Computed values

Rh2Si (space group Pnma), Ga(Si), 1/8 substitution by hybrid DFT (HSE06) => ΔE_sub 0.90 eV
YPd2Ga (space group Pnma), (001) face, 8.3-Å-thick slab by hybrid DFT (HSE06) => WF 3.70 eV
VSe (space group Cmcm), Mg substituting for V, 1 in 16 by HISS => calculated width of the largest electronic gap close to EF 3.653 eV, calculated occupied-unoccupied gap 3.653 eV, net spin magnetic moment per cell 3 μB, maximum local spin moment 2.696 μB
W2FeB2 (space group P4/mbm), Cu(Fe), 1/6 substitution by DFT (r2SCAN) => lattice parameter a 5.761 Å, length of lattice vector c 3.156 Å, mean distance between the dopant and its 4 nearest neighbours 2.333 Å, volume change per atom 0.246 %
Mg2HgSe3 (space group Cc) by hybrid DFT (HSE06) => calculated bandgap 2.15 eV
Co16Ni2P9 (space group P1), distant dopant pair by PET-OMat-S (machine-learned potential) (remark: doubtful) => pair interaction energy (negative = attractive) 0.003 eV
Ag2Ga2GeO6 (space group C2/m) by WC => conduction-band effective mass 0.38 m_e
ordered Sn0.3Ge0.6Si0.1 (space group Cm), Al(Ge) (site 2 of 6), 1/18 substitution by DFT (PBEsol) => ΔE_sub 0.20 eV
Zr5Cu2In (space group I4/mmm) by DFT (r2SCAN) => lattice parameter a 4.364 Å, length of lattice vector c 16.58 Å, density 7.340 g/cm³, avg. NN distance rNN 2.884 Å, mean In–neighbor distance (12 nearest neighbors) 3.144 Å
AuGa2 (space group Fm-3m), (111) face, 14.0-Å-thick slab by DFT (r2SCAN) => surface energy σ 0.75 J/m²
Ca2LaTaO6 (space group C2/m), (010) surface, 8.8 Å film by DFT (PBEsol) (remark: doubtful: the cells may differ in a second way, such as a distortion that only some of them made, so their differences needn't come from the stated change) => surface energy σ 1.30 J/m²
Fe9O10 (space group P-1), neutral O vacancy (site 4 of 5), 38-atom cell by DFT (r2SCAN) (remark: not the ground state) => avg. 1NN radial relaxation around the defect (+ outward, − inward) -0.222 Å, maximum atomic displacement in the host lattice 0.463 Å